Simulation summary

compound	symmetry	case	method	remark	result
Ca2Ru2O7	Fd-3m	Lu substituting for Ca, 1 in 8	DFT-PBEsol	-	near-Fermi-level density of states (DOS, window half-width ≈ 0.4 eV) 0.593 states/eV per atom
Nb3S4	P63/m	Sn-for-Nb substitution, 1 in 12	DFT-HSE06	-	substitution energy 3.94 eV
nickel bismuthide	Cmcm	-	BEEF-vdW	-	near-Fermi-level density of states (DOS, window half-width ≈ 0.4 eV) 0.637 states/eV per atom
H4MnAs3NS6	R3	P-for-N substitution, 1 in 4	DFT-r2SCAN	-	total magnetization of the cell 20 Bohr magnetons; largest atomic spin magnetic moment 4.449 Bohr magnetons
AgCs2F5	P4/mmm	-	vdW-DF2	-	calculated largest spacing between adjacent energy levels near the Fermi level 3.227 eV; calculated E_gap (HOMO-LUMO) 0.000 eV
Mo3Ti4HfSi8	Pmm2	C-for-Si substitution (site 2 of 4), 1 in 16	DFT-HSE06	-	substitution energy 1.43 eV
RuLa2BaO6	R-3	-	DFT (LDA)	-	largest atomic spin magnetic moment 1.407 Bohr magnetons
Al7NAs6	R3	Mg-for-Al substitution (site 1 of 3), 1 in 21	RS-DDH	-	calculated largest spacing between adjacent energy levels near the Fermi level 1.474 eV; largest atomic spin magnetic moment 0.065 Bohr magnetons
Co4V2Si3Ge	Amm2	-	DFT-PBEsol	doubtful: the cells may be in different spin or electronic states, so their differences needn't come from the stated change	net magnetization 0.01 μB per atom
Mg7In2Ga2	C2/m	Pb substituting for In, 1 in 6	r²SCAN+SOC	doubtful: it includes the strain energy of another functional's geometry	substitution energy 0.20 eV
AlAuTi	I4mm	In-for-Al substitution, 1 in 9	OFR2	-	near-Fermi-level density of states (DOS, window half-width ≈ 0.4 eV) 0.611 states/eV per atom
Al2GaN3	-	(010) surface slab, about 14 Å thick ({110} on the underlying cubic axes), with In for the outermost Al	HSEsol	-	ionization energy 5.94 eV
BiSb2GaSe6	-	Zn-for-Ga substitution in a sheet, 1 in 4	DFT-PBEsol	-	lattice constant a 3.981 Å; cell parameter along the b axis 6.811 Å; thickness between the outermost atoms 7.152 Å; mean distance between the dopant and its 4 nearest neighbours 2.526 Å; per-atom area change ΔA/A_0 -0.398 %
Cd4S3Se	P3m1	neutral Cd vacancy (site 3 of 4), 32-atom cell, from the pure elements	MACE-MPA-0 (machine-learned potential)	-	formation enthalpy 2.69 eV
β-cristobalite SiO2	I-42d	Br substituting for O, 1 in 16	r²SCAN+D3(BJ)-ATM	-	total magnetization of the cell 1 Bohr magnetons; largest atomic spin magnetic moment 0.087 Bohr magnetons
Al2Cr2V3	R-3m	-	PBEsol+DMFT	-	largest lasting magnetic moment of any d shell in the paramagnetic regime 1.126 Bohr magnetons; maximum instantaneous local moment of a d shell 2.360 Bohr magnetons; quasiparticle mass renormalisation 1.924
PtRu2Ta	P4/mmm	-	DFT-r2SCAN	-	near-Fermi-level density of states (DOS, window half-width ≈ 0.4 eV) 0.719 states/eV per atom
Ga5Zn2Ag4	C2/m	(001) facet, 18.9 Å film	DFT-r2SCAN	-	work function 4.40 eV
InPd3	Pmmn	Zn-for-In substitution, 1 in 8	DFT-r2SCAN	-	lattice constant a 4.595 Å; cell parameter along the b axis 5.805 Å; lattice constant c 4.746 Å; mean distance between the dopant and its 12 nearest neighbours 2.783 Å; volumetric strain based on volume per atom -1.050 %
Al5In2As5Sb2	Cm	Ga-for-In substitution (site 2 of 2), 1 in 6	DFT-r2SCAN	-	calculated largest spacing between adjacent energy levels near the Fermi level 0.854 eV; calculated E_gap (HOMO-LUMO) 0.854 eV
MnKRbF6	F-43m	(110) facet, 5.9 Å film	SevenNet-l3i5+D3(BJ) (machine-learned potential)	-	surface energy 0.28 J/m2
Ta4CN	C2/m	-	DFT-r2SCAN	-	V/N 13.6 A^3/atom
L12 InPt3	-	(111) facet, 4.6 Å film	PBEsol+SOC	doubtful: it includes the strain energy of another functional's geometry	surface energy 1.60 J/m2
GaInYN3	P21	(100) facet, 10.6 Å film	DFT-PBEsol	-	ionization energy 5.76 eV